DFT results

compound  space group  case  theory  remark  quadrupole coupling eQVzz/h of ²⁷Al [MHz]  net spin on the atom (in its Voronoi cell) [electrons]
alpha-Al2O3  #167  point defect F_O, charge 0, spin 1/2, about C2 symmetry, nucleus: Al with 6 O at 1.86 to 1.99 Å, 3.51 Å from the atom with the most spin, mean of 2 alike  PBEsol on HSE06 geometries  this charge is never the stable one  2.02  0.005